First-principles data

crystal  space group  case  method  remark  result
orthorhombic Ti2TaNbB8  Pmmm  neutral H interstitial, 24-atom supercell  PBEsol  -  density of states within about 0.4 eV of the Fermi energy 0.259 states/eV per atom
hexagonal Hf3As2S3  P-62m  -  PBEsol  -  density of states within about 0.4 eV of the Fermi energy 0.189 states/eV per atom
orthorhombic titanium monosilicide  Cmmm  Zr substituting for Ti, doped with 25% zirconium  RPBE  -  density of states within about 0.4 eV of the Fermi energy 0.628 states/eV per atom
HfZrS2Te2  -  2D slab  PBEsol  -  density of states within about 0.4 eV of the Fermi energy 0.175 states/eV per atom
triclinic Zr2Ta5C7  P-1  -  r2SCAN  -  density of states within about 0.4 eV of the Fermi energy 0.279 states/eV per atom
monoclinic Pt3PdGe2Si2  Pm  Ga substituting for Ge (site 2 of 2), doped with 25% gallium  PBEsol  -  density of states within about 0.4 eV of the Fermi energy 0.238 states/eV per atom
trigonal SnGe  P-3m1  -  r2SCAN+D3(BJ)  -  density of states within about 0.4 eV of the Fermi energy 0.045 states/eV per atom
CsCl-type AlRh  -  Mo substituting for Al, doped with 12.5% molybdenum  WC  doubtful: the run may have ended in a false, metastable or unconverged electronic or spin state  density of states within about 0.4 eV of the Fermi energy 0.724 states/eV per atom; total magnetic moment per cell 0.001 μ_B; largest local spin magnetic moment μ_spin 0.001 μ_B
trigonal SnGe5Si2  P3m1  -  PBEsol  -  density of states within about 0.4 eV of the Fermi energy 0.090 states/eV per atom
orthorhombic PtPdGeSi  Pmc2_1  neutral vacancy on the Pd sublattice, 32-atom supercell  PBEsol  -  density of states within about 0.4 eV of the Fermi energy 0.276 states/eV per atom
monoclinic Sr2Pd2In  C2/c  -  PW91  -  density of states within about 0.4 eV of the Fermi energy 0.486 states/eV per atom
face-centered cubic platinum  -  neutral H interstitial, 27-atom supercell  PBE  doubtful: the result may have an error that comes from the set-up or the analysis  density of states within about 0.4 eV of the Fermi energy 1.406 states/eV per atom
MoAl5  R-3c  Cr substituting for Mo, 1 in 8  r2SCAN  -  density of states within about 0.4 eV of the Fermi energy 0.243 states/eV per atom
monoclinic Ga2Al2N2AsP  P2  neutral O interstitial, 32-atom supercell  PBE+D3(BJ)  doubtful  density of states within about 0.4 eV of the Fermi energy 0.102 states/eV per atom
orthorhombic TaVO4  Cmmm  Cl substituting for O (next to 1 Ta and 2 V), doped with 6.25% chlorine  PBEsol  -  density of states within about 0.4 eV of the Fermi energy 0.398 states/eV per atom; spin polarisation in the vicinity of the Fermi level 70.76 %; total magnetic moment per cell 8.816 μ_B; largest local spin magnetic moment μ_spin 1.462 μ_B
CuAuSn  I4/mmm  -  r2SCAN  -  density of states within about 0.4 eV of the Fermi energy 0.275 states/eV per atom
orthorhombic TiVSi2  Pmmm  W substituting for vanadium, doped with 25% tungsten  r2SCAN  -  density of states within about 0.4 eV of the Fermi energy 0.594 states/eV per atom
TaW3S6Te2  P3m1  Cl substituting for Te (next to 3 Ta), 1 in 6  r2SCAN+D3(BJ)  -  density of states within about 0.4 eV of the Fermi energy 0.158 states/eV per atom
TiMoS2Se2  P3m1  neutral Mo vacancy, 24-atom cell  LDA  -  density of states within about 0.4 eV of the Fermi energy 0.493 states/eV per atom
pyrite-type NiS2  Pa-3  Sn substituting for Ni, 25% Sn  PW91  -  density of states within about 0.4 eV of the Fermi energy 0.717 states/eV per atom
orthorhombic Hf4ZrN5  Immm  -  PBE  -  density of states within about 0.4 eV of the Fermi energy 0.304 states/eV per atom
monoclinic Hf3TiN2  Cc  Sn substituting for Ti, 1/6 substitution  PBE  -  density of states within about 0.4 eV of the Fermi energy 0.519 states/eV per atom
orthorhombic TiTaSiGe  Pmm2  -  PBE  -  density of states within about 0.4 eV of the Fermi energy 0.510 states/eV per atom; Voigt–Reuss–Hill shear modulus 64.72 GPa; Young's modulus (Voigt–Reuss–Hill average) 169.9 GPa
orthorhombic Hf3Zr2N5  Immm  neutral vacancy on the N sublattice (site 3 of 3), 30-atom supercell  rSCAN  -  density of states within about 0.4 eV of the Fermi energy 0.293 states/eV per atom